First-principles data

The (Mg_Hf–Nb_Hf) defect complex in monoclinic hafnia (charge -1, atom: Mg with 7 O at 2.05 to 2.44 Å, part of the defect) was studied in r2SCAN ΔSCF (remark: such values missed their lab check, which had only other elements; the frozen core may make Mg's shifts 10 to 20% too large), where its Mg 2p binding energy minus that of magnesium substituting for hafnium in charge state -2 equals 0.38 eV, its initial-state contribution to the Mg 2p core-level shift relative to substitutional Mg on the Hf site in charge state -2 equals 0.38 eV and its final-state contribution to the Mg 2p core-level shift relative to Mg on the Hf site in charge state -2 equals 0.00 eV.

Within LAK on r2SCAN geometries, an O atom (neighbours Zn at 1.97 Å (which has 4 O), In at 2.07 Å (5 O), Zn at 2.10 Å (5 O), Zn at 2.41 Å (4 O); 2.37 Å from the defect) at an O vacancy (charge +2; the missing O was bonded to 2 In and 2 Zn; nearest metals Zn at 2.3 Å, Zn at 2.3 Å, In at 2.7 Å, In at 3.0 Å and Zn at 3.0 Å) in amorphous ternary oxide containing indium and zinc in a mole ratio of 1 to 2 (remark: such values missed their lab check; a learned potential made the glass) is found to have a ¹⁷O quadrupole coupling constant (C_Q) of 3.06 MHz and a η_Q of 0.07.